r2SCAN+rVV10 predicts that a neutral Se vacancy defect (Vac_Se) in cubic Cd3BeSe4 (space group P-43m, no. 215) has a net magnetic moment of the vacancy supercell relative to the pristine supercell of 0.00 μ_B. r²SCAN gives a neutral N vacancy defect (Vac_N) in tetragonal Ca4Al2N (space group I4_1/amd, no. 141) a net magnetic moment of the vacancy supercell relative to the pristine supercell of 0.00 μ_B. r²SCAN gives a neutral O vacancy defect (Vac_O) in triclinic InWO4 (space group P-1, no. 2) a net magnetic moment of the vacancy supercell relative to the pristine supercell of 0.00 μ_B. r2SCAN+U predicts that a neutral Mn vacancy defect (Vac_Mn) in monoclinic BaMn2Si2O7 (space group C2/c, no. 15) has a net magnetic moment of the vacancy supercell relative to the pristine supercell of 3 μ_B.